Calculated properties

Formula	Space group	Case	Theory	Remark	Result
pair of neutral V and Bi atoms in vacuum	-	lowest electronic state found, head-on collision, by centre-of-mass energy	scalar-relativistic ωB97M-V	not checked against measurements; lacks spin-orbit coupling, which matters here	minimum interatomic separation R_min in a collision at 1 eV 2.048 Å; minimum interatomic separation R_min in a collision at 3 eV 1.933 Å; minimum interatomic separation R_min in a collision at 10 eV 1.722 Å; minimum interatomic separation R_min in a collision at 30 eV 1.470 Å; minimum interatomic separation R_min in a collision at 100 eV 1.175 Å; minimum interatomic separation R_min in a collision at 300 eV 0.902 Å
the reaction C6H6* → cyclo[CCHCHCHCHCH]* + H* on Si-terminated Mo3Si(110)	-	-	RPBE//rev-vdW-DF2	not checked against measurements	reaction energy for separately adsorbed reactants and products 0.76 eV
InP	F-43m, cubic	V_In at an undissociated perfect screw dislocation, Burgers vector 1/2⟨110⟩, line along ⟨110⟩, core structure: glide set, reconstructed with a double period, one defect per 16.7 Å of line	HSE06 on r²SCAN geometries	the same calculation in r2SCAN missed its lab check in Si; a neighbour fills the vacancy at the core or in the bulk	defect–dislocation binding energy for q = +1, positive for attraction 1.62 eV
wurtzite-type GaN with lutetium substituted on 8.33% of the cation sites	-	(0001) film at +3% biaxial strain, one quasi-random Ga44Lu4N48 cell, uniform polarization reversal through the layered hexagonal structure	DFT-PBEsol	the same calculation in r2SCAN+rVV10 missed its lab check; real films switch at far lower fields	intrinsic coercive field for forward switching, from the steepest slope of the energy path 29.1 MV/cm; Ec,int from the path's maximum slope, backward direction 29.1 MV/cm
gaseous SiH3(dmp)	-	name: (3-dimethylaminopropyl)silane	ωB97X-D3(BJ)	-	Hirshfeld charge on Si 0.26 e; minimum Hirshfeld atomic charge among terminal H atoms on the central Si -0.11 e; maximum partial charge (Hirshfeld) of any monatomic H ligand on the central Si -0.09 e; Hirshfeld charge on the 3-dimethylaminopropyl ligand 0.02 e
Ta	Im-3m	interstitial O, under 1 bar each of H2O and H2, if no compound forms	DFT-r2SCAN	this method missed its lab check on heats of solution; beyond the dilute limit, so only a formal value	base-10 logarithm of the solid solubility of oxygen at 100 °C in atoms per matrix atom 23.5; base-10 logarithm of the solid solubility of oxygen at 400 °C in atoms per matrix atom 12.3; base-10 logarithm of the solid solubility of oxygen at 800 °C in atoms per matrix atom 7.3
Al	Fm-3m, cubic	F in an interstitial site at the intrinsic (111) stacking fault, relative to its lowest site in the bulk	RPBE on rescaled r²SCAN geometries (VASP)	not checked against measurements	site energy ΔE for 4-fold Al coordination, 2.9 Å from the central plane of the planar defect -0.013 eV
wet-etch step in which aqueous H2O2 breaks the Ti-O bond of the TiO2 cluster model Ti(OH)2F-OTi(OH)3 while keeping its own O-O bond	-	3 further explicit waters, etchant at 1 mol/L, a path on which the metal first binds the new group	LC-ωPBE-D3(BJ)/SMD//B3LYP-D4	this method missed its lab check; in ωB97M-V/SMD it lies below a neighboring minimum, so is no barrier from that side; includes the metal's uptake of water; the metal may hold too few waters; forms with a further bridge, which can be much lower, were left out	free-energy change from the separated reactants to the third transition state at 25 °C (formation of the Ti-O bond and transfer of 2 H) -9.9 kJ/mol